We ran DD-PBE0 on HSE06 geometries on the complex formed by a H interstitial defect and the Sn vacancy in tetragonal rutile O$_{2}$Sn (charge -2, spin 1/2, about C1 symmetry, nucleus: Sn with 6 O at 1.95 to 2.09 Å, 4.74 Å from the atom with the most spin) (remark: the isotropic part lacks core polarization) and found that its isotropic ¹¹⁹Sn hyperfine coupling constant A$_{iso}$ is 11.8 MHz and its anisotropic ¹¹⁹Sn hyperfine coupling constant b (A∥ = a + 2b) is -0.93 MHz.
When N on O's site next to Sn on Si's site in alpha-quartz SiO2 (P3221) (charge 0, spin 1/2, about C1 symmetry, nucleus: Sn with 3 O at 1.91 to 1.92 Å and 1 N at 1.99 Å, part of the defect, 1.99 Å from the atom with the most spin) is calculated with r2SCAN on HSE06 geometries (remark: the isotropic part lacks core polarization), the isotropic ¹¹⁹Sn hyperfine coupling constant A$_{iso}$ is 557 MHz and the anisotropic ¹¹⁹Sn hyperfine coupling constant b (A∥ = a + 2b) is -13.7 MHz.
When the complex formed by a F interstitial defect and a Sn substitutional in Si (charge 0, spin 1/2, about Cs symmetry, nucleus: Sn with 1 F at 2.20 Å and 3 Si at 2.51 Å, part of the defect and with the most spin) is calculated with hybrid DFT (HSE06) (remark: this charge is never the stable one; probably depends on the cell's size; the isotropic part lacks core polarization), the isotropic ¹¹⁹Sn hyperfine coupling constant A$_{iso}$ is -975 MHz and the anisotropic ¹¹⁹Sn hyperfine coupling constant b (A∥ = a + 2b) is -157 MHz.